When the reaction Si-O + H2 → Si-H + H-O of one molecule with one Si-O bond in amorphous Hf2Si2O5N2 (mean over 3 typical bonds) is calculated with PBE0-D3(BJ) on r2SCAN+rVV10 geometries (remark: barely checked against measurements; a learned potential made the glass; probably about 0.2 eV too low, to judge by coupled cluster on molecules; the search is unsure in glasses with a metal; at some sites the attacked bond doesn't fully break; the search may have missed a lower form; at some sites a higher saddle may lie on the way), the ETS (vs. free gas + empty glass) is 2.42 eV and the activation energy Ea from the lowest-energy pre-reaction state at the bond is 2.33 eV.
When a C atom (in C11H10Co2O5; bonded to 2 C and 2 Co) of the adsorbed product of the step CCTBA → CO* + C11H10Co2O5* (CCTBA dissociates at its Co-C bond) on clean Al(111) (coverage 0.91 × 10¹⁴ cm⁻²) is calculated with r2SCAN on r2SCAN+rVV10 geometries (remark: the product may have lower forms; a charge-transfer final state, so the main line may lie higher), the QTAIM charge of C in the presence of the core hole, including the hole's charge is -1.21 e and the number of electrons gained by the adsorbate on core-hole formation from Bader analysis, which overestimates the charge transfer is 0.80.
We ran HSE06 on Ag on Si's site in α-quartz SiO2 [P3221] (net spin 1 μB at charge 0 and 0 μB at charge -1) and found that its (0/-) charge transition level above the VBM is 2.24 eV and its (0/-) charge transition level below the CBM is 5.58 eV.
When an O atom (neighbours Zn at 1.91 Å (which has 4 O), Ga at 1.95 Å (5 O), Zn at 2.01 Å (4 O), Zn at 2.02 Å (5 O)) in a-GaZnO (Ga:Zn = 1:2) (melt-quench model no. 4, without defects, 1 eV smearing, energy calibration from the experimental ZnO peak position) is calculated with LAK with a full core hole on r2SCAN geometries (remark: not checked against measurements; a learned potential made the glass), the oxygen K-edge photoabsorption cross section at peak 1 of 4 is 1.12 Mb, the cross section at the 2nd of 4 maxima in the O K-edge NEXAFS is 0.86 Mb, the maximum cross-section of the 3rd of 4 peaks in the O K-edge absorption spectrum is 0.75 Mb and the oxygen K-edge X-ray absorption cross section at peak 4 of 4 is 0.49 Mb.
We ran HSE06 on r2SCAN geometries on a Ga atom (bonded to 4 O; 2.96 Å from the defect) at an O vacancy holding one H (charge -1; as H on metal; the missing O was bonded to 2 Ga and 1 Zn; nearest metals Zn at 1.8 Å, Ga at 1.8 Å, Ga at 2.4 Å, Ga at 3.0 Å and Ga at 3.2 Å) in a-GaZnO (Ga:Zn = 2:1) (remark: such values missed their lab check; a learned potential made the glass; it may ionize in a larger cell; metals trap two of the electrons; the sign means little, as η is near 1) and found that its ⁷¹Ga quadrupolar coupling constant C_Q is -19.4 MHz.
We ran LAK on r2SCAN geometries on an O atom (bonded to 4 In; 2.93 Å from the defect) at an O vacancy holding one H (charge +1; as H on metal; the missing O was bonded to 2 In and 1 Ga; nearest metals Ga at 1.9 Å, In at 2.1 Å, In at 2.7 Å, In at 3.3 Å and In at 3.5 Å) in amorphous In-Ga oxide (In:Ga = 2:1) (remark: such values missed their lab check; a learned potential made the glass) and found that its ¹⁷O quadrupole coupling constant (C_Q) is 1.77 MHz.
We ran r2SCAN on HSE06 geometries on the vacancy–aluminum complex (V_O–Al_La) in A-type La₂O₃ (charge -1, spin 1/2, on the O site with 4 La at a mean 2.39 Å, about Cs symmetry, nucleus: O with 4 La at 2.33 to 2.43 Å, 2.43 Å from the atom with the most spin, mean of 2 alike) and found that its ¹⁷O quadrupolar coupling constant CQ is 0.95 MHz and its Voronoi atomic spin population ρ is 0.073 electrons.
When the aqueous oxidation of the Si-Si bond of SiH3-SiH3 (a cluster model of silicon) by HO2⁻ (no further explicit waters, etchant at 1 mol/L, multistep oxidation) is calculated with ωB97M-V/C-PCM//B3LYP-D4 (remark: this method missed its lab check; with so few waters the separated reactants lie too high, so the etchant seems too reactive), the Gibbs free energy of the reactant complex relative to the separated reactants at 25 °C is 26.9 kJ mol⁻¹, the ΔG_TS1 relative to the sum of the isolated reactants (Si–O bond making, T = 25 °C) is 30.8 kJ mol⁻¹, the relative Gibbs free energy of Int1 (bond unbroken, 25 °C, separated reactants = 0) is -34.1 kJ mol⁻¹, the relative Gibbs free energy of transition state 2 vs. separated reactants, Si–O bond forming and Si–O bond breaking, at 25 °C is 4.2 kJ mol⁻¹, the relative Gibbs energy of the adduct INT2 (25 °C, separated reactants as zero) is -34.6 kJ mol⁻¹ and the Gibbs energy of the third transition state relative to the separated reactants (Si-O forms, Si-Si breaks and O-O breaks, 25 °C) is -10.5 kJ/mol.
We ran harmonic transition-state theory on rev-vdW-DF2 on NbF₅* → NbF₄* + F* over Si-terminated NbSi₂(10-12) in the presence of 3.3 N(CH₃)₂ per nm² (simulation cell of 1.53 nm² in the surface plane) (remark: this method missed its lab check on clean surfaces' barriers; the surface itself rearranges; an adsorbed state may be short-lived; the search may have missed a lower arrangement of the layer; may be too fast, as any rise to the separated fragments isn't counted) and found that its decadic logarithm of the forward rate coefficient in s⁻¹ at 200 °C is 12.5, its decadic logarithm of the forward rate coefficient in s⁻¹ at 300 °C is 12.5 and its decadic logarithm of the forward rate coefficient in s⁻¹ at 400 °C is 12.5.
We ran LAK on r2SCAN geometries on an O atom (bonded to 1 Ga and 3 Zn; 3.42 Å from the defect) at an O vacancy (charge +2; the missing O was bonded to 2 Ga and 1 Zn; nearest metals Ga at 1.7 Å, Ga at 2.0 Å, Zn at 2.3 Å, Ga at 2.6 Å and Ga at 2.7 Å) in amorphous Ga-Zn oxide (Ga:Zn = 1:1) (remark: such values missed their lab check; a learned potential made the glass) and found that its ¹⁷O quadrupole coupling constant (C_Q) is -3.18 MHz.
We ran r2SCAN+rVV10 + harmonic transition-state theory on rescaled rev-vdW-DF2 geometries and vibrations on inward diffusion of N at the Ni/Si-terminated NiSi(010) surface (axes b < a < c, the most weakly bound atom of an adsorbed layer of 10.4 N atoms/nm² (6 per cell), with the others left on the surface, from its most stable site on the surface to that up to 2.15 Å deep) (remark: not checked against measurements; a lower route may have been missed; the saddle leads to a state with a displaced host atom) and found that its log₁₀[k(200 °C)/s⁻¹] is -5.2, its log₁₀[k(300 °C)/s⁻¹] is -2.0 and its log₁₀[k(400 °C)/s⁻¹] is 0.2.
When a shorted FeCAP made of (001)-oriented Pca21 ZrO₂ and Mo(110) electrodes (8 cation planes thick, bcc Mo strained to fit the film, abrupt single-domain model, polarization counted from cubic fluorite, with 1/2 N added for each outermost cation at its top interface, polarized toward the top interface) is calculated with HSE06 band edges on the r2SCAN+rVV10 line-up (remark: this method missed its lab check), the n-type Schottky barrier with polarisation pointing away from the interface is 1.78 eV, the n-type SBH (polarization into the interface) is 1.24 eV, the hole Schottky barrier height with polarization pointing away from the interface is 3.79 eV and the hole barrier height for polarization directed toward the interface is 4.33 eV.
When an adsorbate layer of CHC on Ni₂Al₃(10-11) with Al termination (simulation cell of 1.21 nm² in the surface plane) is calculated with r2SCAN+rVV10//rev-vdW-DF2 (remark: not checked against measurements; at best metastable in rev-vdW-DF2), the average formation energy per adsorbate at a coverage of 7.4 nm⁻², relative to gas-phase CH₄ and H₂ is 3.68 eV and the average formation energy per adsorbate at a coverage of 8.3 nm⁻², relative to gas-phase CH₄ and H₂ is 3.81 eV.
When centrosymmetric orthorhombic (Pbcn) Hf₀.₅Zr₀.₅O₂ with Sn dopants on 6.25% of the metal sites (in-plane lattice fixed to the polar phase's (001) plane at -2% biaxial strain, most stable orientation of this phase, one Hf₁₅Zr₁₅Sn₂O₆₄ special quasirandom structure) is calculated with r²SCAN (remark: not checked against measurements), the smallest of the three pseudocubic lattice parameters is 4.946 angstrom, the length of the middle pseudocubic axis is 5.170 angstrom and the largest pseudocubic lattice parameter is 5.741 angstrom.
When an interstitial silver atom (Agᵢ) in NiSi₂ [Fm-3m] is calculated with RPBE on r2SCAN geometries (remark: not checked against measurements; it pushes an atom of Si off its site), the dissolution energy of Ag, referenced to bulk Ag is 3.92 eV.
When the Zn(OH)(H₂O)₂-TeH + Br₂ reaction in water (Zn–Te bond oxidation, cluster model of ZnTe) (extra explicit H2O: 3, etchant: 1 mol/L, reaction type: multistep oxidation) is calculated with ωB97M-V/C-PCM//B3LYP-D4 (remark: this method missed its lab check; the vibrations don't confirm a saddle; includes the metal's uptake of water; the metal may hold too few waters), the Gibbs energy of the fourth transition state relative to the separated reactants (Zn-Br forms and Zn-Te breaks, 25 °C) is -158.1 kJ/mol.